First-principles data

An N atom (bonded to 2 H and C, and to Hf of the surface; donating an H bond to O) of intact adsorbed MeNH2 on hydroxylated monoclinic HfO2(-111), with 2.3 terminal OH and 2.3 bridging OH per nm² (coverage 0.76 per nm²) was studied in HSE06 ΔSCF on r²SCAN+rVV10 geometries (remark: its lab check passed, but had no case like this), where its N 1s binding energy (referenced to the vacuum level of the adsorbate-free surface, calibrated to one measured line) equals 404.76 eV.
An N atom (in C8H21N2Si; bonded to H, C and Si) of reacted SiH2(NHtBu)2 (split into C8H21N2Si (on Si) and H (on Si)) on clean Si(100)-p(2×2) surface with asymmetric dimers (adsorbed at a surface density of 0.42 × 10¹⁴ per cm²) was studied in PBEsol ΔSCF on r²SCAN+rVV10 geometries (remark: its lab check passed, but had no case like this; other products may be lower), where its N 1s binding energy (referenced to the vacuum level of the adsorbate-free surface, calibrated to one measured line) equals 403.86 eV.